Task: estimate the r2SCAN+rVV10 result for melt-quenched amorphous SnO2-Ga2O3-WO3 (molar ratio 71:18.3:10.7) (remark: a learned potential made the glass).
Answer: mean Born charge of Ga 3.17 e, mean Born charge of O -2.07 e, mean Born charge of Sn 4.15 e and mean Born charge of W 5.72 e